First-principles data

According to DFT (PBEsol), RuFe3Si4 in No. 146 (biaxial ε∥ = +0.5%, (0001) plane) has a strain normal to the (0001) plane of -0.305 %.
According to DFT (PBE), FeBC in P63mc (+0.5% biaxial strain in the (11-20) plane) has a volume of 8 Å³/atom.
At the MS2 level, Ti5Nb2N7 in C2/m (C2/m order with 48% unlike pairs) (remark: doubtful: it includes the strain energy of another functional's geometry) shows a formation energy of -1.6 eV/atom.
According to rev-vdW-DF2, Zn3SeTe2 in P3m1 has a mean electron effective mass of 0.08 m_e.
According to MACE-MPA-0 (machine-learned potential), Hf2SnGeO8 in No. 65 has a formation energy of -2.7 eV/atom.
At the MACE-MPA-0 (machine-learned potential) level, MgHgSeTe in No. 160 (-1.5% uniaxial strain parallel to [1-100]) shows a lowest optical phonon at the zone centre (negative if imaginary) of 37.45 cm⁻¹.
According to MACE-MPA-0 (machine-learned potential), GaAl2B3Sb6 in P3m1 has a volume of 24 Å³/atom.
At the DFT (PBEsol) level, In3GaAl2N6 in No. 8 (biaxial ε∥ = +2.4%, (001) plane) shows a calculated smallest direct gap of 0.846 eV.
According to DFT (PBEsol), V2Te3 in R-3 (+2% biaxial strain in the (0001) plane) has a net magnetic moment of 0.8 μB/atom.
According to PET-OMat-S (machine-learned potential), Ge7Si3 in R3m has a formation energy of 0.0 eV/atom.
According to r²SCAN+rVV10, HfCo2Si2 in No. 139 has a density of states within about 0.2 eV of the Fermi level of 0.427 states/eV per atom.
At the MACE-MPA-0+D3(BJ) (machine-learned potential) level, LaPbAlTiO6 in No. 216 (+3% uniaxial strain parallel to [001]) shows an energy relative to the unstrained cell of 6.853 meV/atom and a uniaxial stress, positive in tension of 6.122 GPa.